DFT results

Ruthenium at the aluminum position in α-aluminium oxide (N↑ − N↓ equivalent to 1 μB at q = -2 and 2 μB at q = -3, higher-lying local minimum at q = -2) was studied in HISS (remark: one charge is never the lowest (negative U)), where its mass-weighted atomic displacement between the relaxed -2 and -3 charge states equals 3.88 amu^½ Å and its maximum atomic displacement between charge states -2 and -3 equals 0.31 Å. Within HISS, iridium in an interstitial position in β-trisilicon tetranitride [P63/m] (N↑ − N↓ equivalent to 1 μB at q = -2 and 0 μB at q = -3, higher-lying local minimum at q = -3) (remark: one charge is never the lowest (negative U)) is found to have a mass-weighted atomic displacement between the relaxed -2 and -3 charge states of 1.06 amu^½ Å and a maximum atomic displacement between charge states -2 and -3 of 0.08 Å. Rhenium at the hafnium position in monoclinic hafnium dioxide (total magnetic moment 1 μB for q = +2 and 2 μB for q = +1) was studied in HISS, where its mass-weighted atomic displacement between the relaxed +2 and +1 charge states equals 2.07 amu^½ Å and its maximum atomic displacement between charge states +2 and +1 equals 0.10 Å. Within DD-r2SCAN, a cobalt substitutional in diamond-cubic germanium (total magnetic moment 1 μB for q = 0 and 2 μB for q = -1) (remark: may be a broken-symmetry spin state; depends on the cell's size) is found to have a mass-weighted atomic displacement between the relaxed 0 and -1 charge states of 1.63 amu^½ Å and a maximum atomic displacement between charge states 0 and -1 of 0.06 Å. Sn on Si's site next to interstitial H in diamond cubic Si [Fd-3m] (net spin 1 μB at charge 0 and 0 μB at charge -1) was studied in r2SCAN (remark: one charge is never the lowest (negative U)), where its mass-weighted atomic displacement between the relaxed 0 and -1 charge states equals 1.43 amu^½ Å and its maximum atomic displacement between charge states 0 and -1 equals 0.10 Å. Within r2SCAN, manganese at the gallium position in wurtzite gallium(III) nitride (total magnetic moment 4 μB for q = 0 and 5 μB for q = -1) is found to have a mass-weighted atomic displacement between the relaxed 0 and -1 charge states of 1.16 amu^½ Å and a maximum atomic displacement between charge states 0 and -1 of 0.15 Å. Within DD-r2SCAN, a vacancy of O next to a vacancy of O in wurtzite ZnO [P63mc] (net spin 1 μB at charge +3 and 0 μB at charge +2) (remark: one charge is never the lowest (negative U); the pair isn't bound at some charges) is found to have a mass-weighted atomic displacement between the relaxed +3 and +2 charge states of 6.20 amu^½ Å and a maximum atomic displacement between charge states +3 and +2 of 0.47 Å. Within r2SCAN, mercury at the silicon position in alpha-quartz silicon dioxide (N↑ − N↓ equivalent to 0 μB at q = 0 and 1 μB at q = -1, higher-lying local minimum at q = -1) is found to have a mass-weighted atomic displacement between the relaxed 0 and -1 charge states of 14.97 amu^½ Å and a maximum atomic displacement between charge states 0 and -1 of 1.46 Å.